{"formula": "a single Zr adatom at a close-packed step of W(110)", "xc": "transition-state theory on PBEsol with r2SCAN+rVV10's prefactor", "remark": "the same calculation in r2SCAN+rVV10 missed its lab check on barriers", "per-path rate constant for interlayer hopping down the step at 25 °C [s⁻¹]": 1.2e-17, "per-path rate constant for interlayer hopping down the step at 100 °C [s⁻¹]": 9.9e-12, "per-path rate constant for interlayer hopping down the step at 250 °C [s⁻¹]": 5.4e-05, "per-path rate constant for interlayer hopping down the step at 400 °C [s⁻¹]": 0.29}
{"formula": "gas-phase dissociative ionization e⁻ + P(NEtMe)2(OH) → P(NEtMe)2 + OH⁺ + 2 e⁻", "xc": "r2SCAN-D4//ωB97X-D3(BJ)", "remark": "not checked against measurements", "thermochemical threshold at 0 K [eV]": 16.93}
{"formula": "splitting of a free WI6 molecule into neutral WI5 and I fragments", "xc": "CCSD(T)//ωB97X-D3(BJ)", "remark": "not checked against measurements; some of this molecule's thresholds have a large triples correction; the neutral has a lower form", "dissociation energy at 0 K [eV]": 0.54}
{"formula": "N vacancy with added F near the interface of SiO2 on the polar faces of Al0.25Ga0.75N", "case": "1.3 Å into Al0.25Ga0.75N from its metal-face (0001) plane, which forms interface 1 with SiO2", "xc": "hybrid DFT (HSE06)", "remark": "one site in one model", "integrated spin density in charge state +1 [μB]": 1, "shortest bond length of the F atom, to Al, charge state +1 [Å]": 1.852, "IAO-based partial atomic charge on F at total charge +1 [e]": -0.48, "maximum on-site spin moment from Hirshfeld partitioning, on Ga, charge state +1 [μB]": 0.53}
{"formula": "Pt/ML-MoS2 (single adatom) at 3% biaxial tension", "xc": "r2SCAN+rVV10", "shortest distance to an S atom at the transition state of the lowest-barrier hop [Å]": 2.21, "adatom height at the transition state of the easiest hop, relative to the clean surface's outermost atom [Å]": 1.19, "Bader charge at the saddle point of the lowest-barrier hop [e]": 0.11, "unsigned Hirshfeld spin moment of the adatom in the transition state for the easiest hop [μB]": 0.00}
{"formula": "SiO2(101) (α-cristobalite, 4.9 single silanols/nm²)", "case": "band of the O-H stretch of weakly hydrogen-bonded OH bonded to Si (the lower in wavenumber of 2 such; one mode per cell) at the reacting site before the step O-H* + Si(nPr)Cl3 → O-Si(nPr)Cl2* + HCl, 1.6 nm² surface cell", "xc": "r2SCAN+rVV10", "mean bond distance of the stretching bonds [Å]": 0.968, "Cartesian spring constant between the bonded atoms along the internuclear axis [eV/Å²]": 47.1, "H···O hydrogen-bond length [Å]": 2.30}
{"formula": "Si(100)-(2×1), with one Br on each dimer atom", "case": "etch step (*Si)2(*SiBr)SiBr + H2O(g) → (*Si)2SiBr(OH) + *SiHBr (H2O breaking the Si-Si dimer bond), 1.18 nm² cell", "xc": "HSE06-D3(BJ)//r2SCAN+rVV10 with a ωB97M-V cluster correction", "remark": "not checked against measurements", "E_ads of the reactant (negative if bound) [eV]": -0.26}
{"formula": "IrSi", "sg": "Pnma", "case": "Mg diffusing by the vacancy mechanism, Si-substitutional, in a pair with V_Si, axes chosen so that c > a > b", "xc": "optB86b-vdW on r2SCAN geometries", "remark": "not checked against measurements", "solute–vacancy binding energy (positive = attractive) [eV]": 0.28}
{"formula": "beta-Si3N4", "case": "interstitial Na (Na_i), direction-averaged, q = +1, n_def = 1e20 cm⁻³, carrier-phonon scattering not included", "xc": "r2SCAN + T-matrix and Boltzmann transport", "remark": "this method missed its lab check on dopants that give free carriers; the defect's scattering is probably a little low; this method makes the pure crystal's conductivity far too high; a defect's relative effect may be much too large; rough, as an atom is too loosely held to be harmonic", "lattice thermal conductivity suppression (1 − κL/κL,0) at room temperature [%]": 27}
{"formula": "Ti(CH3CH(CH3)O)4 adsorbed on Si/Ti-terminated C54-TiSi2(131) (axes a < b < c)", "xc": "rev-vdW-DF2", "shortest adsorbate-to-substrate Ti–Si bond distance [Å]": 2.72, "shortest bond from adsorbate Ti to surface Ti [Å]": 3.11, "shortest adsorbate-to-substrate O–Ti bond distance [Å]": 1.91, "longest intra-adsorbate C-C bond length [Å]": 1.53, "length of the longest Ti-O bond within the adsorbed species [Å]": 2.16, "length of the longest C-O bond within the adsorbed species [Å]": 1.46}
{"formula": "SiH3Cl adsorbed on Si-terminated NbSi2(10-12) precovered with 5.2 I per nm²", "case": "supercell area of 1.53 nm²", "xc": "r2SCAN+rVV10//rev-vdW-DF2", "remark": "the same calculation in rev-vdW-DF2 missed its lab check on clean surfaces", "adsorption energy E_ads (negative = bound) [eV]": -0.47}
{"formula": "α-GaN", "case": "N antisite on the Ga site (NGa), charge -2, spin 1, about C1 symmetry, nucleus: Ga with 4 N at 1.91 to 1.93 Å, 1.91 Å from the atom with the most spin", "xc": "hybrid DFT (HSE06)", "remark": "the state is in doubt; the ground state is unsure; the isotropic part lacks core polarization", "isotropic hf interaction constant a of ⁶⁹Ga [MHz]": 178, "axial hyperfine coupling constant b of ⁶⁹Ga (with A∥ = a + 2b) [MHz]": 16.1}